Calculated properties

Within RPBE, Zn diffusion along the coincidence interface of Cu(001) with TiN(001) (matched at 13:9 surface cells, rotated by 33.7°, TiN strained by 1.5% and 1.5%) (remark: the same calculation in r2SCAN missed its lab check; an idealized interface) is found to have an Em of the substitutional Zn–Cu vacancy pair along [110] of 0.55 eV, an Em of the substitutional Zn–Cu vacancy pair along [-110] of 0.55 eV, a migration energy of the Zn interstitial or interstitialcy along [110] of 0.90 eV and a migration energy of the Zn interstitial or interstitialcy along [-110] of 0.90 eV. Within RPBE, Zn diffusion along the coincidence interface of Cu(111) with Ta-terminated WC-type TaN(0001) (matched at 4:3 surface cells, rotated by 30°, TaN strained by -0.6% and -0.6%) (remark: the same calculation in r2SCAN missed its lab check; an idealized interface; may depend on the cell's width) is found to have an Em of the substitutional Zn–Cu vacancy pair along [-101] of 0.48 eV and an Em of the substitutional Zn–Cu vacancy pair along [1-21] of 0.48 eV.